Within vdW-DF-C09, a (10-10)-oriented surface of Ge2 La1 Pt2 Sc1 (P-3m1) (11.3 Å film) is found to have a density of states within about 0.2 eV of the Fermi level of 0.625 states/eV per atom.

Within r²SCAN+SOC, a (10-10)-oriented surface of Au2 Ga1 Mg3 Y3 (P-62m) (13.1 Å film) is found to have a density of states within about 0.2 eV of the Fermi level of 0.674 states/eV per atom.

Within DFT (r2SCAN), C1 Cr1 Ge1 Mn2 (I4/mcm) is found to have a density of states within about 0.2 eV of the Fermi level of 0.612 states/eV per atom, a spin polarisation near the Fermi level of 15.42 % and a largest spin moment on one atom of 2.053 μB.

Al1 As1 Ga1 N1 (Pmn21) was studied in DFT (PBEsol), where its density of states within about 0.2 eV of the Fermi level equals 0.078 states/eV per atom.